Calculations on PdCu₂ (C2/m) with r2SCAN meta-GGA yield an unscreened Drude ħω_p of 6.34 eV, a minimum unscreened ħω_p over polarizations of 6.06 eV, a plasmonic figure of merit −ε′/ε″ at 633 nm of 0.58, a solar-weighted absorptance of an optically thick sample of 33 %, a visible transmittance T_vis at a film thickness of 10 nm of 28 % and a hyperbolic spectral bandwidth Δ(ħω) of 0.00 eV.
With r2SCAN meta-GGA, we obtain for La8PdAl2 (C2/m) a volume per atom of 31.0 Å³ per atom.
With HSE06 hybrid DFT, we obtain for CuMgF₆ (R3̄) a largest absolute integrated magnetization in any Cu atomic sphere of 0.60 μ_B and a largest absolute integrated magnetization in any F atomic sphere of 0.19 μ_B.
With r2SCAN+rVV10 shifted to the HSE06 gap, we obtain for Ge₂SiSe₆ (C2/c) a calculated absorption onset energy minus bandgap of 0.27 eV, a direct absorption onset at α = 10 μm⁻¹ of 2.67 eV, a direct absorption coefficient at 589 nm of 0.097 per μm and a theoretical maximum power conversion efficiency of a 0.5 μm thick solar cell from direct absorption of 15.5 %.
Calculations on Li₃CrU₃S₈ (R3̄m) with r2SCAN meta-GGA yield a DOS at the Fermi level (SOC included) of 0.22 per eV per atom.
With r2SCAN meta-GGA, we obtain for CuAuSb (F4̄3m) a σ_abs/V for a small spherical nanoparticle in water at λ = 400–700 nm of 11 μm²/μm³ and a σ_abs/V for a small spherical nanoparticle in water at λ = 700–1350 nm of 5.1 μm²/μm³.
With r2SCAN meta-GGA, we obtain for Rh₂AgSi (P4/mmm) a Re(ε) at 633 nm of -4.5 and an imaginary dielectric function ε_2(633 nm) of 18.
With r2SCAN shifted to the HSE06 gap, we obtain for AmZrF₆ (Cmme) a n(0) of 1.81, an optical permittivity ε_opt of 3.27, a real part of the complex refractive index at 589 nm of 2.19, a long-wavelength birefringence of 0.022, a Δn(589 nm) of 0.097 and a direct absorption onset at α = 1 μm⁻¹ of 2.17 eV.